Computed values

At the DFT (r2SCAN) level, the (10-10) surface of Sc3RhPd2Ga3 [P-62m] (19.0 Å film) shows a surface energy of 1.71 J/m². According to PET-OMAD-S (machine-learned potential), the W3Nb(1 1 0) surface [No. 225] (4.5 Å thin film) has a surface energy of 3.06 J/m². According to DFT (r2SCAN), the (010) surface of K2Ag2GeSe4 [Fddd] (10.2 Å film) has a surface energy of 0.26 J/m². According to WC, the (10-10) surface of SrNiCu2 [R-3m] (7.1 Å film) has a surface energy of 1.68 J/m². At the PET-OMat-S (machine-learned potential) level, the CuAg7(1 0 0) surface [No. 65] (11.7 Å thin film) shows a surface energy of 0.87 J/m². According to hybrid DFT (HSE06), the (110) surface of KO [Cmce] (7.2 Å film) has a surface energy of 0.36 J/m². At the SevenNet-l3i5 (machine-learned potential) level, the (001) surface of FeZn2 [Cmcm] (4.2 Å film) shows a surface energy of 1.14 J/m². At the hybrid DFT (HSE06) level, the HNiOCl(0 1 0) surface [No. 160] (4.9 Å thin film) (remark: doubtful: it includes the strain energy of another functional's geometry) shows a surface energy of 0.45 J/m². According to hybrid DFT (HSE06), the AuBa2N(11-20) surface [No. 166] (14.0 Å thin film) has a surface energy of 0.41 J/m². According to SevenNet-l3i5 (machine-learned potential), the NiIrSrSb2(1 0 0) surface [No. 129] (6.8 Å thin film) has a surface energy of 0.57 J/m². At the DFT (PBEsol) level, the Sn2Ta(1 0 0) surface [No. 70] (8.4 Å thin film) shows a surface energy of 1.56 J/m². According to DFT (r2SCAN), the Al2Mo4WTa(11-20) surface [No. 166] (4.4 Å thin film) has a surface energy of 2.37 J/m². According to r²SCAN+SOC, the ScYLa2(11-20) surface [No. 160] (3.5 Å thin film) (remark: doubtful: it includes the strain energy of another functional's geometry) has a surface energy of 1.01 J/m². At the TM level, the W4TaTi(1 0 0) surface [No. 65] (8.9 Å thin film) (remark: doubtful: it includes the strain energy of another functional's geometry) shows a surface energy of 3.38 J/m². At the DFT (PBEsol) level, the Al2Ta3(1 0 0) surface [No. 127] (10.4 Å thin film) shows a surface energy of 2.86 J/m². According to DFT (PBEsol), the AlV8Ge2(0 0 1) surface [No. 12] (16.8 Å thin film) has a surface energy of 2.67 J/m². At the HSEsol level, the RhTa8(1 0 0) surface [No. 139] (9.7 Å thin film) (remark: doubtful: it includes the strain energy of another functional's geometry) shows a surface energy of 3.43 J/m². According to DFT (r2SCAN), the AuCu3-type Sn3Yb(1 1 1) surface (5.3 Å thin film) has a surface energy of 0.56 J/m². At the r²SCAN+SOC level, the (10-10) surface of LuCuAl [P-62m] (12.1 Å film) (remark: doubtful: it includes the strain energy of another functional's geometry) shows a surface energy of 1.75 J/m². At the DFT (r2SCAN) level, the (001) surface of ErSnGe [Cmcm] (4.0 Å film) (remark: doubtful: it includes the strain energy of another functional's geometry) shows a surface energy of 0.78 J/m². At the BEEF-vdW level, the (010) surface of La2YRhPd2Sn3 [Amm2] (6.5 Å film) (remark: doubtful: it includes the strain energy of another functional's geometry) shows a surface energy of 1.09 J/m². According to DFT (PBEsol), the (001) surface of Sc2Pd3Au4 [C2/m] (8.0 Å film) has a surface energy of 1.63 J/m². At the hybrid DFT (HSE06) level, the TaSr2O4(1 0 0) surface [No. 139] (10.0 Å thin film) (remark: doubtful: it includes the strain energy of another functional's geometry) shows a surface energy of 0.87 J/m². At the DFT (r2SCAN) level, the In5Ge(1 0 0) surface [No. 65] (10.6 Å thin film) shows a surface energy of 0.33 J/m².